RPBE//rev-vdW-DF2 run on Rh(C2H4)2(acac) adsorbed on Rh(111) precovered with 15.9 Zn per nm², 1.57 nm² cell, acac: acetylacetonate (remark: the same calculation in rev-vdW-DF2 missed its lab check on clean surfaces) finished: adsorption energy (negative if bound) = 0.46 eV
r2SCAN+rVV10//rev-vdW-DF2 run on Co(CH2CHCH2)(CO)3 adsorbed on (100)-oriented, Co/Si-terminated CoSi after prior adsorption of 5.1 I atoms per nm², 1.56 nm² of surface per periodic cell (remark: the same calculation in rev-vdW-DF2 missed its lab check on clean surfaces; the slab's lower magnetic state isn't used) finished: adsorption energy (negative if bound) = -0.45 eV
r2SCAN+rVV10//rev-vdW-DF2 run on Ir(acac)(CO)2 adsorbed on B-precovered Ir(211) (2.2 B/nm²), 1.82 nm² cell, acac: acetylacetonate (remark: the same calculation in rev-vdW-DF2 missed its lab check on clean surfaces) finished: adsorption energy (negative if bound) = -4.02 eV
rev-vdW-DF2//r2SCAN+rVV10 run on RuO4 on C-type (bixbyite) Y2O3(111) after fluorination to 3.1 bridging F per square nanometre, not dissociated, surface concentration 0.52E14 cm-2 (remark: not checked against measurements) finished: adsorption energy (negative if bound) = -1.05 eV
rev-vdW-DF2 run on Al(CH3)3 on Cl/Mo(110) at an Cl precoverage of 8.0 atoms/nm², 1.12 nm² of surface per periodic cell (remark: this method missed its lab check on clean surfaces) finished: adsorption energy (negative if bound) = -0.50 eV
RPBE//rev-vdW-DF2 run on Al(CH3)3 adsorbed on the Al/Cu-terminated (101) surface of θ-CuAl2 (remark: the same calculation in rev-vdW-DF2 missed its lab check; some starts fell apart, so it may be short-lived) finished: adsorption energy (negative if bound) = -0.03 eV, formation energy (against Al(s), CH4(g) and H2(g)) = 2.07 eV
r2SCAN+rVV10 run on GaMe3 adsorbed on bare anatase TiO2(001), not dissociated, surface concentration 0.78E14 cm-2 (remark: not checked against measurements; partly dissociated, with a bond stretched by over 18%; the real surface's reconstruction is left out; the surface is metastable, as it has a lower form; a bond of the surface opens) finished: adsorption energy (negative if bound) = -1.78 eV
rev-vdW-DF2 run on Si2H6 adsorbed on Ru(0001) precovered with 1.3 hfac per nm², 1.59 nm² cell, hfac: hexafluoroacetylacetonate (remark: this method missed its lab check on clean surfaces; an adsorbed state may be short-lived; only a state on top of the layer, and a chemisorbed one may have been missed; it may split as it lands) finished: adsorption energy (negative if bound) = -0.31 eV
r2SCAN+rVV10 run on Pt(MeCp)Me3 adsorbed on bare Si(100), with buckled dimers (p(2×2)), not dissociated, surface concentration 0.85E14 cm-2 (remark: this method missed its lab check; partly dissociated, with a bond stretched by over 18%; at best metastable, as a reacted form is lower in r2SCAN+rVV10) finished: adsorption energy (negative if bound) = -2.90 eV
HSE06-D3//r2SCAN+rVV10 run on SiMe3(NHSiMe3) adsorbed on amorphous HfO2 with 6.7 F per nm², not dissociated, surface concentration 0.84E14 cm-2 (remark: not checked against measurements; one small patch, and a learned potential made the glass; the surface is metastable, as it has a lower form) finished: adsorption energy (negative if bound) = -1.66 eV
r2SCAN+rVV10 run on SiH2I2 + clean bixbyite In2O3(111) system, not dissociated, surface concentration 0.56E14 cm-2 (remark: not checked against measurements; at best metastable, as a reacted form is lower in r2SCAN+rVV10) finished: adsorption energy (negative if bound) = -1.15 eV
r2SCAN+rVV10 run on HNMe2 adsorbed on Ge(100)-(2×1), with one SH and one H on each dimer, and every SH on the same side of the row, not dissociated, surface concentration 0.78E14 cm-2 (remark: not checked against measurements; at best metastable, as a reacted form is lower in r2SCAN+rVV10) finished: adsorption energy (negative if bound) = -0.43 eV